{"compound": "(101̄0) CuIn₃La₃Rh₂ surface", "space_group": "P6̄2m", "system": "13.0 Å thin film", "method": "r²SCAN", "remark": "doubtful", "average DOS within approximately ±0.2 eV of the Fermi level [states/eV per atom]": 0.543}
{"compound": "Au₃La₄Ru", "space_group": "Pmm2", "method": "PBEsol", "average DOS within approximately ±0.4 eV of the Fermi level [states/eV per atom]": 0.737, "shear modulus (VRH average) [GPa]": 20.91, "Hill Young's modulus E_H [GPa]": 57.39, "maximum zone-centre phonon frequency ω_max of the modelled cell [1/cm]": 141.2, "ν_VRH": 0.373, "polycrystalline P-wave velocity [km s⁻¹]": 3.188}
{"compound": "Al₂Rb₂SSe₃", "space_group": "P1", "method": "PET-MAD-S 1.6 (machine-learned potential)", "mean atomic volume [Å³/atom]": 31.1}
{"compound": "(001) pyrite-type GeN₂ surface", "system": "4.7 Å thin film", "method": "HSE06", "valence band maximum below the vacuum level [eV]": 5.65}
{"compound": "(101̄0) AlLa₆Te₂ surface", "space_group": "P6̄2m", "system": "22.4 Å thin film", "method": "PBEsol", "average DOS within approximately ±0.2 eV of the Fermi level [states/eV per atom]": 1.321}
{"compound": "Pt2AgS3", "space_group": "P-3m1", "system": "neutral Pt-on-Ag antisite, 36-atom cell, from the pure elements", "method": "r²SCAN", "energy of formation [eV]": 1.39}
{"compound": "DyTiGe", "system": "(001) film, about 8 Å thick, with Er for the outermost Dy", "method": "PBEsol", "WF [eV]": 2.88}
{"compound": "(010) Ge₃SSeTe surface", "space_group": "Cm", "system": "4.0 Å thin film", "method": "r2SCAN+rVV10", "remark": "doubtful: it includes the strain energy of another functional's geometry", "γ_surf [J/m2]": 0.28}
{"compound": "Ag₂AsCuS₄", "space_group": "I4̄", "system": "substitutional Zn on the Ag site (site 1 of 2), substitution level 1/10", "method": "r²SCAN", "lattice constant a [angstrom]": 5.668, "length of lattice vector c [angstrom]": 10.41, "mean dopant-site bond length (CN = 4) [angstrom]": 2.364, "change in average atomic volume [%]": -0.298}
{"compound": "(112̄0) CoNi₂Ru surface", "space_group": "P6̄m2", "system": "5.1 Å thin film", "method": "HISS", "remark": "doubtful: the run may have ended in a false, metastable or unconverged electronic or spin state", "average DOS within approximately ±0.2 eV of the Fermi level [states/eV per atom]": 0.282, "spin polarization near E_F [%]": -7.30, "maximum local spin moment [μ_B]": 2.119}
{"compound": "Sc3RuGa3Ge2", "space_group": "P31m", "system": "Lu substituting for Sc, 1 in 9", "method": "PBEsol", "substitutional energy [eV]": 0.06}
{"compound": "AsGa₄NP₂", "space_group": "P4̄m2", "system": "neutral As vacancy, 32 atoms per supercell", "method": "PBEsol+D3", "calculated HOMO-LUMO energy gap ΔE_HL [eV]": 0.000}
{"compound": "MgTlO6I", "space_group": "P312", "system": "(11-20) surface, 7.8 Å film", "method": "HSE06", "electron affinity (EA) [eV]": 6.54}
{"compound": "CuNb₄Si", "space_group": "P4/mcc", "method": "rMS-RPBEl", "average DOS within approximately ±0.4 eV of the Fermi level [states/eV per atom]": 0.869}
{"compound": "Ti4TaGe3", "space_group": "C2/c", "system": "Al substituting for Ge (next to 2 Ge and 8 Ti), 1 in 12", "method": "PET-OMAD-S (machine-learned potential)", "substitutional energy [eV]": 0.98}
{"compound": "Cr", "space_group": "Pm3̄n", "system": "Hf on a lattice site (14-fold site), substitution level 1/32", "method": "r2SCAN+SOC", "average DOS within approximately ±0.4 eV of the Fermi level [states/eV per atom]": 0.733}
{"compound": "GaIn₃S₂Te₂", "space_group": "Pm", "method": "PET-OMAD-S+D3(BJ) (machine-learned potential)", "shear modulus (VRH average) [GPa]": 15.40, "Hill Young's modulus E_H [GPa]": 40.26, "maximum zone-centre phonon frequency ω_max of the modelled cell [1/cm]": 275.1, "formation energy referenced to the R3m phases of Ga₂TeS and In₂TeS [meV per atom]": 27.50, "ν_VRH": 0.307}
{"compound": "bcc W", "method": "PBEsol", "remark": "doubtful", "average DOS within approximately ±0.4 eV of the Fermi level [states/eV per atom]": 0.580}
{"compound": "(110) AlAuS₂ surface", "space_group": "P2/c", "system": "9.4 Å thin film", "method": "r2SCAN+D4", "electron affinity (EA) [eV]": 4.79}
{"compound": "Co₂Ni₃PtSi₆", "space_group": "Pm", "method": "HSE06", "calculated band gap [eV]": 0.00}
{"compound": "GeLa₂Ni₄Si₃", "space_group": "P4̄m2", "system": "neutral Ni vacancy (site 1 of 3), 30 atoms per supercell", "method": "r²SCAN", "average DOS within approximately ±0.4 eV of the Fermi level [states/eV per atom]": 0.567}
{"compound": "ZrPt6Ag", "space_group": "P4/mmm", "method": "LDA (VWN)", "average DOS within approximately ±0.4 eV of the Fermi level [states/eV per atom]": 0.787}
{"compound": "(112̄0) AsClSr₂ surface", "space_group": "R3̄m", "system": "8.9 Å thin film", "method": "HISS", "remark": "doubtful: it includes the strain energy of another functional's geometry", "γ_surf [J/m2]": 0.69}
{"compound": "Ga₃RhY₂", "system": "(101̄0)-oriented slab, ~14 Å thick, indexed on the ordered crystal's axes, outermost Ga replaced by In", "method": "HSEsol", "calculated band gap [eV]": 0.00}
{"compound": "AlAs₈Ga₃In₄", "space_group": "Pm", "system": "neutral In antisite on the Ga site (site 1 of 3), 32 atoms per supercell", "method": "r²SCAN", "mean radial shift ⟨Δr⟩ of the defect's first neighbours (negative if inward) [angstrom]": 0.140, "maximum host-atom displacement [angstrom]": 0.156}
{"compound": "ScInS3", "space_group": "Cmc21", "method": "r2SCAN+rVV10", "average electron effective mass [m_0]": 1.21}
{"compound": "SbSiV", "space_group": "P4/nmm", "system": "substitutional Mo on the vanadium site, substitution level 1/8", "method": "HSE06", "average DOS within approximately ±0.4 eV of the Fermi level [states/eV per atom]": 0.141}
{"compound": "LaIr3Ni2", "space_group": "P6/mmm", "system": "neutral La-on-Ni antisite, 36-atom cell, from the pure elements", "method": "HSE06", "remark": "doubtful: it includes the strain energy of another functional's geometry", "energy of formation [eV]": 1.71}
{"compound": "PbSnS2", "space_group": "P21/c", "system": "sheet, 2 layers", "method": "GW (G0W0 from r2SCAN)", "calculated lowest direct bandgap [eV]": 2.168}
{"compound": "(101̄0) Al₃Cu₂NiY₃ surface", "space_group": "P6̄2m", "system": "12.0 Å thin film", "method": "r²SCAN", "γ_surf [J/m2]": 1.49}
{"compound": "CoAl3", "space_group": "P63/mmc", "method": "OFR2", "average DOS within approximately ±0.4 eV of the Fermi level [states/eV per atom]": 0.218}
{"compound": "F₆HgK₂Li", "space_group": "Fm3̄m", "method": "LDA", "K_0 [GPa]": 64}